Simulation summary

Calculations on layered antiperovskite Li7O2Br3 in I4/mmm with r2SCAN+rVV10 yield a quadrupole coupling constant C_Q of ⁷Li of 0.585 MHz.

Calculations on Li5AgBr6 in P3m1 with r2SCAN+rVV10 yield a quadrupole coupling constant C_Q of ⁷Li of 0.014 MHz.